Simulation summary

With DFT-PBEsol, we obtain for Al4AsP3 in P-43m a hole mass (harmonic mean over directions) of 0.321 m_e, a shear modulus (Hill average) of 44.17 GPa, a Young's modulus (Hill average) of 112.6 GPa, a highest zone-centre vibration of the computed cell of 423.1 cm⁻¹, an energy of mixing from AlAs and AlP in the F-43m structure of 5.261 meV/atom and a Poisson's ratio (Hill average) of 0.274. With AM05, we obtain for La substituting for Hf in orthorhombic HfO₂ (hafnia) in #29 (1 of 8 replaced) a net spin moment of the cell of 1 μB and a largest spin moment on one atom of 0.420 μB. Calculations on a freestanding sheet of monoclinic PtSSe in #11 (3-layer stack) with DFT-PBE yield an ionization potential of 4.85 eV. Calculations on a neutral Sb-site vacancy in a sheet of BiSnSbTe₄ (28-atom host supercell, chemical potentials taken from the elemental phases) with DFT-PBE yield a formation energy of 1.97 eV. With MACE-MPA-0 (machine-learned potential), we obtain for orthorhombic SnHf₃Si₂Ge₂O₁₆ in #25 a volume of 10.7 Å³/atom. Calculations on a neutral Co-on-P antisite defect (next to 3 Co and 2 Ni) in monoclinic Ni₃Co₃P₂As₄ in #8 (24-atom host supercell, chemical potentials taken from the elemental phases) with DFT-PBE (remark: doubtful: it includes the strain energy of another functional's geometry) yield a formation energy of 2.06 eV. With DFT-PBE, we obtain for monoclinic ordered ZrSn₀.₅Ge₀.₅SiN₄ in #6 (remark: doubtful) a hole mass (harmonic mean over directions) of 1.748 m_e. Calculations on a sheet of Mo2SSe3 in P2/m (3 layers) with PBE+D3(BJ) yield a mean distance to the nearest neighbour of 2.463 Å, a height between the outermost atoms of 16.02 Å and a mean spacing of the layers of 6.313 Å. With HSE06@PBE, we obtain for the (112̄0) face of trigonal ordered Mg₀.₅Zn₀.₅Te in #156 (t_film = 11.0 Å) a theoretical band gap of 2.91 eV. With DFT-PBE, we obtain for Cs5Sr2Bi3 in I4/mmm a density of 4.599 g/cm³, a mean distance to the nearest neighbour of 3.832 Å, a lattice constant a of 6.091 Å, a lattice constant c of 28.55 Å and a mean distance from Bi to its 4 nearest neighbours of 3.706 Å. With r²SCAN+rVV10, we obtain for a sheet of In3GaSe3S in Pm (2 layers) (remark: doubtful) an ionization potential of 6.05 eV. With DFT-PBEsol, we obtain for the (100) surface of YPd2Sb2 in P4/nmm (4.5 Å film) a theoretical band gap of 0.00 eV. Calculations on F substituting for O in a sheet of SnO (25% F) with DFT-PBEsol yield a density of states within about 0.4 eV of the Fermi level of 0.401 states/eV per atom. Calculations on a sheet of Hf2SeS3 with DFT-PBE yield a mean in-plane Young's modulus of the sheet of 74.54 N/m. Calculations on hexagonal SrMnO₃ (strontium manganite) in #194 with LDA+U (remark: not the ground state) yield a volume of 11.9 Å³/atom. Calculations on rhombohedral Ir₃Ce in #166 with DFT-PBEsol (remark: doubtful: the average over energy may be far from the value at the Fermi level itself, and can even change the other way) yield a density of states within about 0.4 eV of the Fermi level of 1.546 states/eV per atom.